First-principles data

With hybrid DFT (HSE06), we obtain for Mg3CdAsSe2I (P1, triclinic) a ΔH_mix relative to Cd4AsSe2I (I-4) and Mg4AsSe2I (I-4) of -4.369 meV per atom.